First-principles data

Formula & Symmetry & Method & Result \\
\hline
PuNiAcO₆ & No. 149 & DFT-HSE06 & size of the largest magnetic moment inside any nickel atomic sphere 1.70 μB; size of the largest magnetic moment inside any plutonium atomic sphere 1.34 μB; size of the largest magnetic moment inside any oxygen atomic sphere 0.14 μB \\
YCeC₂Br₂ & No. 8 & DFT-HSE06 & size of the largest magnetic moment inside any cerium atomic sphere 0.94 μB \\
Fe₃MnBi₄O₁₂ & No. 1 & DFT-HSE06 & size of the largest magnetic moment inside any iron atomic sphere 3.94 μB; size of the largest magnetic moment inside any manganese atomic sphere 3.26 μB; size of the largest magnetic moment inside any oxygen atomic sphere 0.11 μB \\
BaCo2V2O8 & R-3 & DFT-HSE06 & size of the largest magnetic moment inside any cobalt atomic sphere 2.60 μB \\
MoCr₂SiO₆ & No. 1 & DFT-HSE06 & size of the largest magnetic moment inside any chromium atomic sphere 3.02 μB; size of the largest magnetic moment inside any molybdenum atomic sphere 1.57 μB \\
Ni4P3S5 & R3 & DFT-HSE06 & size of the largest magnetic moment inside any nickel atomic sphere 1.26 μB; size of the largest magnetic moment inside any phosphorus atomic sphere 0.11 μB \\
VCd₂Tl₃F₉ & No. 164 & DFT-HSE06 & size of the largest magnetic moment inside any vanadium atomic sphere 2.28 μB \\
PtAgF₄ & No. 140 & DFT-HSE06 & size of the largest magnetic moment inside any platinum atomic sphere 0.53 μB \\
NbVO4 & P21/c & DFT-HSE06 & size of the largest magnetic moment inside any vanadium atomic sphere 1.55 μB \\
OsBaNa₂O₅ & No. 71 & DFT-HSE06 & size of the largest magnetic moment inside any osmium atomic sphere 0.83 μB \\
Mn₂O₅P & No. 15 & DFT-HSE06 & size of the largest magnetic moment inside any manganese atomic sphere 4.16 μB \\
Fe2BP3O12 & P63/m & DFT-HSE06 & size of the largest magnetic moment inside any iron atomic sphere 4.05 μB \\